{"formula": "elementary step RuCl2(CO)3* → RuCl2(CO)2* + CO* over Ru(0001) in the presence of 7.9 preadsorbed NH species per nm²", "case": "simulation cell of 1.02 nm² in the surface plane", "xc": "harmonic transition-state theory on r2SCAN+rVV10//rev-vdW-DF2", "remark": "the same calculation in rev-vdW-DF2 missed its lab check on clean surfaces' barriers; the barrier may be too high, as the path starts above the reactants' lowest state; the layer rearranges into a higher form than its reference, and a lower one may exist; may be too fast, as any rise to the separated fragments isn't counted", "log10 γ (reaction probability per gas-phase collision with the surface, no blocking by the layer, 300 °C)": 0.0}
{"formula": "the reaction Mo(CH2CHCH2)Cp(CO)2* → Mo(CH2CCH2)Cp(CO)2* + H* on Mo(321) precovered with 6.6 CO per nm²", "case": "1.67 nm² cell", "xc": "harmonic transition-state theory on r2SCAN+rVV10//rev-vdW-DF2", "remark": "the same calculation in rev-vdW-DF2 missed its lab check on clean surfaces' barriers; the barrier may be far too high, as the path may not begin at the reactant's lowest pose; any barrier to entering the layer is left out; may be too fast, as any rise to the separated fragments isn't counted", "log10 γ (reaction probability per gas-phase collision with the surface, no blocking by the layer, 300 °C)": 0.0}